Calculated properties

According to DD-PBE0 on HSE06 geometries, Ca on Al's site next to Zn on Al's site in wurtzite AlN (P63mc) (charge -1, spin 1/2, about Cs symmetry, nucleus: Ca with 5 N at 2.18 to 2.89 Å, part of the defect, 2.19 Å from the atom with the most spin) (remark: the isotropic part lacks core polarization) has an isotropic ⁴³Ca hyperfine coupling a of -16.5 MHz and an axial ⁴³Ca hyperfine coupling b (A∥ = a + 2b) of -7.53 MHz.